DFT results

KAl2(PO4)2(OH)·4H2O (No. 32) by r2SCAN+rVV10 => root-mean-square displacement of potassium atoms along a at 298 K 0.096 Å, root mean square displacement (RMSD) of K along the crystallographic b axis at 298 K 0.138 Å, r.m.s. amplitude of thermal vibration of K along the c-axis at T = 298 K 0.145 Å, root-mean-square displacement of aluminum atoms along a at 298 K 0.070 Å, root mean square displacement (RMSD) of Al along the crystallographic b axis at 298 K 0.072 Å, r.m.s. amplitude of thermal vibration of Al along the c-axis at T = 298 K 0.080 Å
AgBS2 (No. 161) by r2SCAN meta-GGA => r.m.s. amplitude of thermal vibration of Ag along the c-axis at T = 298 K 0.239 Å, u_rms of Ag perpendicular to c at 298 K 0.187 Å, r.m.s. amplitude of thermal vibration of B along the c-axis at T = 298 K 0.159 Å, u_rms of B perpendicular to c at 298 K 0.127 Å, r.m.s. amplitude of thermal vibration of S along the c-axis at T = 298 K 0.201 Å, u_rms of S perpendicular to c at 298 K 0.128 Å
Cs2Mn3S4 (No. 72) by r2SCAN+rVV10 => root-mean-square displacement of sulfur atoms along a at 298 K 0.110 Å, root mean square displacement (RMSD) of S along the crystallographic b axis at 298 K 0.111 Å, r.m.s. amplitude of thermal vibration of S along the c-axis at T = 298 K 0.113 Å
Pr2Zn6Ge3 (P-62m) by r2SCAN meta-GGA => r.m.s. amplitude of thermal vibration of Pr along the c-axis at T = 298 K 0.075 Å, u_rms of Pr perpendicular to c at 298 K 0.079 Å, r.m.s. amplitude of thermal vibration of Zn along the c-axis at T = 298 K 0.121 Å, u_rms of Zn perpendicular to c at 298 K 0.101 Å, r.m.s. amplitude of thermal vibration of Ge along the c-axis at T = 298 K 0.077 Å, u_rms of Ge perpendicular to c at 298 K 0.081 Å
LiAuF4 (C2/c) by r2SCAN meta-GGA => root-mean-square displacement of lithium atoms along a at 298 K 0.134 Å, root mean square displacement (RMSD) of Li along the crystallographic b axis at 298 K 0.162 Å, r.m.s. amplitude of thermal vibration of Li along the c-axis at T = 298 K 0.130 Å, root-mean-square displacement of gold atoms along a at 298 K 0.108 Å, root mean square displacement (RMSD) of Au along the crystallographic b axis at 298 K 0.110 Å, r.m.s. amplitude of thermal vibration of Au along the c-axis at T = 298 K 0.102 Å
CrO(OH) (Pmn21) by r2SCAN+U => root-mean-square displacement of chromium atoms along a at 298 K 0.053 Å, root mean square displacement (RMSD) of Cr along the crystallographic b axis at 298 K 0.054 Å, r.m.s. amplitude of thermal vibration of Cr along the c-axis at T = 298 K 0.052 Å, root-mean-square displacement of oxygen atoms along a at 298 K 0.065 Å, root mean square displacement (RMSD) of O along the crystallographic b axis at 298 K 0.064 Å, r.m.s. amplitude of thermal vibration of O along the c-axis at T = 298 K 0.063 Å
BiIn2O8Ta (No. 65) by r2SCAN meta-GGA => root-mean-square displacement of tantalum atoms along a at 298 K 0.055 Å, root mean square displacement (RMSD) of Ta along the crystallographic b axis at 298 K 0.098 Å, r.m.s. amplitude of thermal vibration of Ta along the c-axis at T = 298 K 0.058 Å, root-mean-square displacement of oxygen atoms along a at 298 K 0.082 Å, root mean square displacement (RMSD) of O along the crystallographic b axis at 298 K 0.097 Å, r.m.s. amplitude of thermal vibration of O along the c-axis at T = 298 K 0.071 Å
epsilon-HMg2O5P by r2SCAN meta-GGA => root-mean-square displacement of phosphorus atoms along a at 298 K 0.064 Å, root mean square displacement (RMSD) of P along the crystallographic b axis at 298 K 0.067 Å, r.m.s. amplitude of thermal vibration of P along the c-axis at T = 298 K 0.063 Å, root-mean-square displacement of oxygen atoms along a at 298 K 0.086 Å, root mean square displacement (RMSD) of O along the crystallographic b axis at 298 K 0.094 Å, r.m.s. amplitude of thermal vibration of O along the c-axis at T = 298 K 0.092 Å